Calculated properties

Within HSE, Sc2TiN3 [Immm] (on the lattice of Sc2ZrN3) (remark: without LO-TO splitting) is found to have a maximum zone-center phonon frequency (no LO-TO splitting) of 539 1/cm. Within GGA-PBEsol, hexagonal dicobalt silicide [No. 194] is found to have a N(E) within ~0.2 eV of E_F of 0.879 states/eV per atom. orthorhombic BaZn2GaSn [No. 42] was studied in GGA-PBEsol, where its cell volume per atom equals 23.0 Å³ per atom. tetragonal B2NP [No. 122] (at 3 GPa) was studied in PET-MAD-S 1.6 (machine-learned potential), where its lattice thermal conductivity at 300 K, averaged over x, y and z equals 192.0 W/m·K, its lattice thermal conductivity perpendicular to the c axis at 300 K equals 200.8 W/m·K, its c-axis lattice thermal conductivity at 300 K equals 174.5 W/m·K and its κ_l,avg (300 K, no isotope scattering) equals 205.6 W/m·K. Within PET-OMAD-S (machine-learned potential), rhombohedral HgMg2S2Se [No. 160] is found to have a wavenumber of the lowest-lying optical phonon at the Brillouin zone centre (negative if imaginary) of 35.17 1/cm. Within r²SCAN, Sb4AlNAs4 [I-4] (-1% uniaxial strain along [110]) is found to have a theoretical band-gap energy of 0.00 eV. Within GFN1-xTB (tight binding), monoclinic Bi2Te5 [No. 12] (remark: without LO-TO splitting) is found to have a maximum zone-center phonon frequency (no LO-TO splitting) of 190 1/cm. AgAu2Cu9 [P-3m1] was studied in GGA-PBEsol, where its wavenumber of the lowest-lying optical phonon at the Brillouin zone centre (negative if imaginary) equals 72.29 1/cm. Within PBEsol+DMFT, titanium mononitride is found to have a max. long-lived d moment (PM state) of 0.097 Bohr magnetons, a largest instantaneous d-electron local moment of 1.426 Bohr magnetons and an effective mass enhancement of 1.183. Within DFT-LDA, cubic Zn3CdS4 [No. 221] (remark: doubtful: the cell and its end members may not have kept one structure) is found to have an enthalpy of mixing ΔH_mix from the Fm-3m end members CdS and ZnS of 46.22 meV/atom. monoclinic SnGeTe2 [No. 8] was studied in vdW-DF-cx, where its theoretical band-gap energy equals 0.40 eV. Within r²SCAN, orthorhombic Ag2HgGeSe2Te2 [No. 42] (-1.5% uniaxial strain along [100]) is found to have a distance from selenium to the furthest atom in its first coordination sphere of 2.795 angstrom and a mean lateral strain ε_lat of 0.520 %.